Calculated properties

crystal & case & theory & remark & energy of the segregated solute minus that of the solute on a substitutional site in bulk WSi₂ [eV] \\
\hline
Ru replacing W at the coincidence heterointerface of the tetragonal polymorph of WSi₂, (110) face, and the Ta-terminated (0001) face of WC-prototype TaN & substituting on the most compressed W site, one solute atom per 0.71 nm², matched at 4:9 surface cells, rotated by 0.2°, TaN strained by 3.1% and 2.3% & r2SCAN & not checked against measurements; an idealized interface, with no sites tried inside the TaN & -0.09 \\
Mn substituting for Si at the tetragonal WSi₂(110)/Ti-terminated TiN(111) coincidence interface & solute at the most open of the Si sites, 0.71 nm² of interface per solute, matching 4:9 surface unit cells, rotated 0.2°, TiN at 1.2% and 0.4% strain & r2SCAN & not checked against measurements; an idealized interface, with no sites tried inside the TiN & -0.16 \\
Sb substituting for Si at the (114)[1-10] symmetric tilt grain boundary in C11b WSi2 & substituting for Si 2.6 Å from the boundary plane, one solute atom per 0.82 nm² & r2SCAN & not checked against measurements & -0.18 \\